| formula | space group | system | theory | remark | result |
|---|---|---|---|---|---|
| pristine NiAl(110) | - | surface Ni atom (bonded to 6 Al and 4 Ni; 0.2 Å below the surface's top heavy atom; one of 8 alike) | r2SCAN on r2SCAN+rVV10 geometries | - | Bader charge of Ni (ground state) -1.72 e; Bader charge of Ni (with the core hole, counting its charge) -0.91 e |
| formation of SnCl and HCl from SnCl2 and a free H atom via gas-phase abstraction | - | - | transition-state theory with Eckart tunneling on PBE0-D3(BJ)//ωB97X-D3(BJ) | overstated, as the saddle lies below the reactants | log10 of the rate constant in cm³ molecule⁻¹ s⁻¹ (100 °C, high-pressure limit) -8.8; log10 of the rate constant in cm³ molecule⁻¹ s⁻¹ (200 °C, high-pressure limit) -9.0; log10 of the rate constant in cm³ molecule⁻¹ s⁻¹ (300 °C, high-pressure limit) -9.1; log10 of the rate constant in cm³ molecule⁻¹ s⁻¹ (400 °C, high-pressure limit) -9.3 |
| amorphous In-Zn oxide (In:Zn = 1:3) | - | O atom (bonded to 3 In and 1 Zn; 2.56 Å from the defect) at an O vacancy (charge +2; the missing O was bonded to 1 In and 3 Zn; nearest metals Zn at 2.1 Å, In at 2.2 Å, Zn at 2.3 Å, Zn at 2.4 Å and In at 3.4 Å) | LAK on r2SCAN geometries | such values missed their lab check; a learned potential made the glass; includes a lasting rearrangement of the glass | quadrupole coupling C_Q of ¹⁷O -3.71 MHz |
| gaseous SbEt | - | - | PBE0-D3(BJ) | - | Sb-C distance (centre to ligand) 2.175 Å; intrinsic atomic orbital charge on the central Sb 0.19 e; Bader charge on the central Sb 0.31 e |
| the gas-phase ligand exchange SnCl4 + AlI3 → SnCl3I + AlClI2 | - | - | ωB97M-V on a saddle from the learned potential OrbMol-v2 | not checked against measurements; DFT didn't confirm this saddle | transition-state electronic energy relative to the separated reactants (singlet path) -35.6 kJ/mol |
| RhSn2 | I4/mcm | r²SCAN geometry | PBEsol + Boltzmann transport with a constant relaxation time | the same calculation in r2SCAN missed its lab check on Hall coefficients for a constant mean free path | ordinary weak-field Hall coefficient at 295 K (negative if electron-like) (field along a) 3.20 ×10⁻¹⁰ m³/C; ordinary weak-field Hall coefficient at 295 K (negative if electron-like) (field along c) -1.66 ×10⁻¹⁰ m³/C; ordinary weak-field Hall coefficient at 295 K (negative if electron-like) (averaged over directions) 1.58 ×10⁻¹⁰ m³/C |
| surface-hydroxylated m-HfO2(-111) (2.3 OH_t and 2.3 OH_br per nm²) | - | surface Hf atom (bonded to 6 O, and to F of the adsorbate; 1.5 Å below the adsorbate-free surface's top heavy atom; one of 2 alike) beside reacted XeF2 (split into Xe (on Hf) and 2 × F (on Hf)), θ = 0.76 nm⁻² | HSE06 ΔSCF on r2SCAN+rVV10 geometries | its lab check passed, but had no case like this; other products may be lower; less sure for a transition metal in a compound | core-level Hf 4f7/2 binding-energy shift (relative to the substrate's own line) 0.03 eV |
| HF2⁻-induced splitting of the Si–Si linkage in Si(SiH3)2(OH)-SiH3 (a molecular model of silicon) in water with NH4⁺ present | - | microsolvated by 3 additional H2O, c(preassociated etchant) = 1 mol/L, competing associative path, not the lowest path found | ωB97M-V/C-PCM//B3LYP-D4 | this method missed its lab check; rough, as a constrained structure stands in for a saddle | Gibbs energy barrier at 25 °C (largest rise from the reactants or any minimum reached first) 87.4 kJ/mol |